Computed values

bare CoSi2(111), ending in a Si-Co-Si trilayer, Cl atom (bonded to Ga) of intact adsorbed GaCl3, coverage 0.91 per nm²; RPBE ΔSCF on r²SCAN+rVV10 geometries (remark: its lab check passed, but had no case like this; partly dissociated, with a bond stretched by over 18%; at best metastable, as a reacted form is lower); Cl 2p3/2 core-level binding energy (CLBE, Fermi-level reference, aligned to one measured peak) 198.51 eV
m-zirconium dioxide, point defect Ni$_\text{Zr}$, charge -1, spin 1/2, about C1 symmetry, nucleus: Zr with 7 O at 2.05 to 2.30 Å, 3.8 Å from the atom with the most spin; HSE06 hybrid DFT (remark: hardly checked against measurements for such a metal; the isotropic part lacks core polarization); b(⁹¹Zr) (axial hf coupling, A∥ = a + 2b) 1.01 MHz